DFT results

TiAlN2 in P3m1 by PET-OMat-S (machine-learned potential) -> V/N 12 Å³/atom
BN in P-6m2, ultrathin sheet, 2L by LDA (remark: doubtful) -> EA 1.8 eV; vs expt.: BN (cubic, F-43m): electron affinity -0.3 eV
Hf3ZrN4 in P4/mmm by PBE -> D(E) averaged from about 0.4 eV below to about 0.4 eV above EF 0.318 states/eV per atom
W2Mo5 in C2/m by PBE -> lattice parameter along the a axis 18.20 Å, lattice parameter b 4.475 Å, unit-cell parameter c 2.749 Å, volumetric mass density 12.63 g/cm³, avg. NN distance rNN 2.741 Å, conventional unit cell angle β 95.78 °
La2AgCuSi2(11-20) slab in P-6m2, 8.5 Å thick film by PBEsol -> E_vac − EF 3.4 eV
KAlF4 in P4/mbm, neutral K vacancy, 24-atom supercell, elemental reference states by PBEsol -> defect formation energy 6.5 eV
L10 PdPt(1 0 1) slab, 11.4 Å thick film by PET-MAD-S 1.6 (machine-learned potential) -> specific surface energy 1.6 J m⁻²
In2CTe in R3m by PET-MAD-S 1.6 (machine-learned potential) (remark: without LO-TO splitting) -> highest Γ-point phonon frequency 531 cm^-1
NiCuAl3(11-20) slab in P3m1, 4.1 Å thick film by PBE -> E_vac − EF 4.6 eV
ZrAlC2(1 1 0) slab in P4/mmm, 4.6 Å thick film by LDA -> D(E) averaged from about 0.2 eV below to about 0.2 eV above EF 0.362 states/eV per atom
LaNiBN in P4/nmm, (001) surface, 22.4 Å film by r2SCAN (remark: doubtful: it includes the strain energy of another functional's geometry) -> specific surface energy 1.0 J m⁻²
rucklidgeite (PbBi2Te4), ultrathin sheet, 1 monolayer by r2SCAN+rVV10 -> EA 4.3 eV
RuTiO4 in Cmmm, (010) surface, 10.0 Å film by PBE -> E_vac − EF 5.7 eV
CoCu3 in Cmcm by PBEsol -> magnetization M 0.4 μ_B/atom
Au3AgIn in P3m1, (11-20) surface, 4.6 Å film by PET-MAD-S 1.6 (machine-learned potential) -> specific surface energy 0.8 J m⁻²
Zn3S2Se in R3m, (11-20) surface, 7.7 Å film by HSEsol -> EA 3.2 eV